First-principles data

We ran RPBE on Re impurity at the Σ9 (221)[1-10] symmetric tilt grain boundary in body-centered cubic Mo (solute coverage of one atom per 0.89 nm²) (remark: only its sign in r2SCAN was checked against measurements) and found that its Rice-Wang change in work of separation per solute atom, solute at its most stable site on either fracture surface (negative if embrittling) is 0.30 eV.